Simulation summary

r2SCANh predicts that Mg8Be8PbSn15P32 (space group P-4) has a calculated band gap with spin-orbit coupling of 1.91 eV and an energy above competing phases of 44 meV/atom. r2SCAN+rVV10 gives VCsN₂ (space group Fd3̄m, cubic) a bulk modulus of 119 GPa. r2SCAN meta-GGA predicts that AuCa₂O₂Cl (space group R3̄m, rhombohedral) has a volume of 18.9 Å³ per atom. HSE06 hybrid DFT predicts that Mg9Sb2AsN3 (space group P4/mmm) has a calculated band gap of 1.66 eV. HSEsol gives Na8Mg9Al6SiP16 (space group P1) a formation energy of -0.70 eV per atom. r2SCAN meta-GGA gives K3Co12Sn2As34 (space group C2/m) a shear modulus of 91 GPa and a Young's modulus of 217 GPa. r2SCAN meta-GGA predicts that Dy3ThV4O12 (space group P21/m) has a density of 8.05 g/cm³, an energy above competing phases of 26 meV/atom and a states at Fermi level of 0.13 per eV per atom. r2SCAN meta-GGA predicts that Al₄Ni₃O₉ (space group C2/m, monoclinic) has a density of 4.70 g/cm³ and a cohesive energy of 5.84 eV/atom. r2SCAN, harmonic predicts that TiTaAuB (space group Cmcm) has a lowest optical phonon at Γ (negative if imaginary) by r2SCAN of 84 cm⁻¹, a highest phonon at Γ without the LO shift by r2SCAN of 577 cm⁻¹, a lowest phonon among the waves that double the cell (negative if imaginary) by r2SCAN of 49 cm⁻¹, a most imaginary phonon (negative, or 0 if there is none) by r2SCAN of 0 cm⁻¹, a top of the phonon spectrum by r2SCAN of 628 cm⁻¹ and a mean phonon frequency by r2SCAN of 266 cm⁻¹. r2SCAN meta-GGA gives Ru₂SmSi₂ (space group P4/nmm, tetragonal) a formation energy of -0.82 eV per atom. HSE06 hybrid DFT predicts that AgLiGeF₆ (space group P3̄1c, trigonal) has a magnetic moment of 0.00 μB per atom. r2SCAN+rVV10 gives the (110) CdCaGe₂N₄ surface (space group I4̄, tetragonal) (against: water) (remark: from the mean of two faces 1.3 eV apart) a semilocal ionisation energy of 5.41 eV and a semilocal electron affinity of 3.51 eV.